First-principles data

According to DFT (PBE), BiIn3O6 (space group R3) has a hole mass (harmonic mean over directions) of 2.324 m_e.
According to PET-OMat-S (machine-learned potential), NbTiCrN3 (space group P3m1) (+1% isotropic strain within the (11-20) plane) has a volume of 9.9 Å³/atom.